Sr3AcV2O8 in C2; r2SCAN+U; calculated least direct gap 0.73 eV; calculated band gap with spin-orbit coupling 0.41 eV
O3 Y2 in Pbca, #61; HSE; calculated least direct gap 6.13 eV; calculated band gap with spin-orbit coupling 6.10 eV [experiment: O3 Y2 (Ia-3): band gap 5.6 eV (approximate)]
Al9 Ga3 O19 Sr1 in P6₃/mmc, #194; r²SCAN; calculated least direct gap 4.17 eV
Ac5 Bi2 Cl1 O10 in C2/m, #12; r²SCAN; calculated least direct gap 3.35 eV; calculated band gap with spin-orbit coupling 3.05 eV
Rb2AgSrCl5 in Cmc21; HSE; calculated least direct gap 4.60 eV; calculated band gap with spin-orbit coupling 4.54 eV
H1 Np1 S1 in P6̄m2, #187; HSE; calculated least direct gap 1.01 eV
Co2 O7 Ta2 in C2/m, #12; HSE; calculated least direct gap 4.26 eV; calculated band gap with spin-orbit coupling 4.24 eV
19H-SiC in P3m1; HSE; calculated least direct gap 4.10 eV; calculated band gap with spin-orbit coupling 2.87 eV [experiment: SiC (3C): band gap 2.3 eV (indirect; same value listed for 0 K and room temperature); SiC (cubic, F-43m): smallest direct gap 6.0 eV (300 K)]
In1 O8 Rb1 Se2 in R3̄, #148; HSE; calculated least direct gap 5.14 eV; calculated band gap with spin-orbit coupling 4.99 eV
As5 Ba8 F1 in I4̄, #82; HSE; calculated least direct gap 1.48 eV; calculated band gap with spin-orbit coupling 1.42 eV
Sr2YAsO6 in R-3; HSE; calculated least direct gap 5.75 eV; calculated band gap with spin-orbit coupling 5.75 eV
Cr1 Mg1 O6 Si2 in C2/c, #15; HSE; calculated least direct gap 3.16 eV
Pd3 Pt1 S6 Tl2 in P3̄m1, #164; HSE; calculated least direct gap 1.85 eV; calculated band gap with spin-orbit coupling 1.45 eV; calculated least direct gap with spin-orbit coupling 1.82 eV
Br6 Ce1 Li1 Na1 in P3̄1c, #163; HSE; calculated least direct gap 2.58 eV; calculated band gap with spin-orbit coupling 2.35 eV; calculated least direct gap with spin-orbit coupling 2.35 eV
Ag1 O8 Pu1 S2 in C2/m, #12; HSE; calculated least direct gap 3.72 eV
Br1 Cl2 I1 Ti2 in Pmn2₁, #31; r2SCAN+U+rVV10; calculated least direct gap 2.18 eV; calculated band gap with spin-orbit coupling 2.06 eV
Ce2 Li3 S6 U1 in C2/m, #12; HSE; calculated least direct gap 0.96 eV
Be1 Cs1 Pa1 S4 in P2₁/m, #11; HSE; calculated least direct gap 2.05 eV; calculated band gap with spin-orbit coupling 1.85 eV; calculated least direct gap with spin-orbit coupling 1.85 eV
Cs1 F3 H2 in P2₁2₁2₁, #19; HSE; calculated least direct gap 9.26 eV; calculated band gap with spin-orbit coupling 9.25 eV
Ag1 Ba3 Nb2 O9 in C2/m, #12; HSE; calculated least direct gap 2.26 eV
K8 Sb2 Se1 in Immm, #71; HSE; calculated least direct gap 1.16 eV; calculated band gap with spin-orbit coupling 1.01 eV; calculated least direct gap with spin-orbit coupling 1.07 eV
K2 S6 U1 Y2 in C2/m, #12; HSE; calculated least direct gap 2.76 eV
As1 Be1 Ge1 P1 in I2₁2₁2₁, #24; HSE; calculated least direct gap 1.76 eV; calculated band gap with spin-orbit coupling 1.33 eV
Cs2KPmCl6 in P21/c; HSE (remark: 4f levels left out); calculated least direct gap 6.65 eV